[RPBE + defect scattering theory] Os2Al3 [I4/mmm] (remark: not checked against measurements): residual resistivity per at.% excess Os in the dilute limit, with Os_Al antisites at the 2an Al site = 59.2 uOhm cm